First-principles data

Task: estimate the r2SCAN+rVV10 result for trigonal ZrTe₂ (0001) grown on orthorhombic Zn₂SnO₄ (101) [spinel (111)].
Answer: smallest cross-interface atomic separation 2.50 Å and interface dipole 0.118 eV